{"compound": "MnCoAs2", "space_group": "#31", "method": "PBE", "average DOS within approximately ±0.2 eV of the Fermi level [states/eV per atom]": 0.858, "spin polarization near the Fermi level [%]": -59.39, "largest local magnetic moment (spin contribution) [Bohr magnetons]": 1.600}
{"compound": "AgCuO4", "space_group": "Imma", "system": "(110) surface, 8.1 Å film", "method": "PBE+D3(BJ)", "average DOS within approximately ±0.2 eV of the Fermi level [states/eV per atom]": 0.892}
{"compound": "HgPd2Pt", "space_group": "#12", "system": "(010) surface, 4.4 Å thick film", "method": "PBE", "average DOS within approximately ±0.2 eV of the Fermi level [states/eV per atom]": 1.399}
{"compound": "AlCr2", "system": "film with its surfaces parallel to the (110) planes, thickness: approx. 8 Å", "method": "LDA", "remark": "doubtful", "average DOS within approximately ±0.2 eV of the Fermi level [states/eV per atom]": 0.746}
{"compound": "calcium copper oxychloride", "space_group": "#139", "system": "(100) surface, 5.7 Å thick film", "method": "LDA", "remark": "doubtful", "average DOS within approximately ±0.2 eV of the Fermi level [states/eV per atom]": 0.276}
{"compound": "L12 PtCu3", "system": "(111) surface, 4.2 Å thick film", "method": "PBEsol", "remark": "doubtful", "average DOS within approximately ±0.2 eV of the Fermi level [states/eV per atom]": 0.480}
{"compound": "Heusler InCo2Fe", "method": "LDA", "remark": "doubtful", "average DOS within approximately ±0.2 eV of the Fermi level [states/eV per atom]": 0.407, "spin polarization near the Fermi level [%]": -0.42}
{"compound": "NbTa2Te6", "space_group": "#8", "system": "(010) surface, 3.6 Å thick film", "method": "PBE", "average DOS within approximately ±0.2 eV of the Fermi level [states/eV per atom]": 0.855}